Computed values

[PBEsol on r2SCAN geometries] amorphous Al2O3 between Pt(111) electrodes, model's 5 Al atoms bonded to six O in the amorphous Al2O3 in a stack (remark: atoms' shifts narrowly missed their lab check; one small model of the interface; the shift's zero is unsure by a few tenths of an eV; the frozen core made Al's shifts 12% off in test molecules): mean initial-state Al 2p binding-energy shift (relative to the mean line 3 to 5.5 Å from the metal in the amorphous Al2O3) = 0.27 eV, lowest initial-state Al 2p binding-energy shift (relative to the mean line 3 to 5.5 Å from the metal in the amorphous Al2O3) = -0.33 eV, highest initial-state Al 2p binding-energy shift (relative to the mean line 3 to 5.5 Å from the metal in the amorphous Al2O3) = 0.86 eV